* c-boron nitride, fluorine substitutional on nitrogen: HSE06 zero phonon line (hole capture at charge +1) 3.86 eV, relaxation energy (hole capture at charge +1) 0.40 eV, mean phonon energy (hole capture at charge +1) 116 meV, lower bound on the Huang Rhys factor (hole capture at charge +1) 3.5, classical barrier to nonradiative capture (hole capture at charge +1) 7.41 eV, emission peak if radiative (hole capture at charge +1) 3.46 eV
* monoclinic arsenic triselenide, phosphorus interstitial defect: r2SCAN+rVV10 with HSE06 band edges (remark: a lower state may be missing; a charge may not be stable) zero phonon line (electron capture at charge 0) 1.14 eV
* 3C-silicon carbide, lithium substitutional on carbon: r2SCAN with HSE06 band edges (remark: an unsure finite-size correction) zero phonon line (hole capture at charge +2) 1.38 eV, relaxation energy (hole capture at charge +2) 0.42 eV, mean phonon energy (hole capture at charge +2) 73 meV, lower bound on the Huang Rhys factor (hole capture at charge +2) 5.7, classical barrier to nonradiative capture (hole capture at charge +2) 0.54 eV, emission width at 300 K (hole capture at charge +2) 0.44 eV
* gallium antimonide (GaSb), titanium interstitial defect: HSE06 (remark: an unsure finite-size correction; a lower state may be missing; a charge may not be stable; this method missed its lab check on levels) zero phonon line (electron capture at charge +2) 0.72 eV, relaxation energy (electron capture at charge +2) 0.06 eV, emission peak if radiative (electron capture at charge +2) 0.66 eV, emission width at 300 K (electron capture at charge +2) 0.14 eV